crystal	system	method	remark	lowest segregation energy relative to the same kind of site in bulk NiAl (negative if bound) [eV]
Mo substituting for Ni at the Σ5 (310)[001] symmetric tilt grain boundary in CsCl-type NiAl	1.29 solute atoms per nm²	DFT (PBEsol)	not checked against measurements	-1.17